Crystal & Symmetry & Case & Theory & Remark & Result \\
\hline
tetragonal VSn & I4/mmm & - & WC & - & density of states within about 0.2 eV of the Fermi level 0.791 states/eV per atom; mean Fermi velocity 2.938 10⁵ m/s \\
half-Heusler ZrIrAs & F$\bar{4}$3m & - & MS0 & - & formation energy -1.0 eV/atom \\
rhombohedral NaScSeTe & R3m & - & WC & - & hole mass (harmonic mean over directions) 0.298 m_e \\
trigonal SrZrAg$_{2}$Zn$_{2}$ & P$\bar{3}$m1 & - & GAM & - & density of states within about 0.2 eV of the Fermi level 0.725 states/eV per atom \\
rhombohedral B$_{4}$PBiSb$_{2}$ & R3m & - & PET-OMAD-S (machine-learned potential) & - & formation energy 0.4 eV/atom \\
orthorhombic ordered Cs$_{0.5}$K$_{0.5}$S & Imm2 & same cell size and shape as CsRbS$_{2}$ & M05-2X & - & theoretical smallest direct gap 5.065 eV \\
monoclinic ordered GaAs$_{0.25}$P$_{0.75}$ & Cm & - & LDA & doubtful: it includes the strain energy of another functional's geometry & energy of mixing from GaAs and GaP in the P63mc structure 6.374 meV/atom \\
tetragonal LaPtIn$_{3}$ & I4mm & +1% biaxial strain parallel to (001) & HSE06 & - & density of states within about 0.2 eV of the Fermi level 0.386 states/eV per atom; energy relative to the unstrained cell 1.050 meV/atom; mean in-plane stress, positive in tension 0.669 GPa \\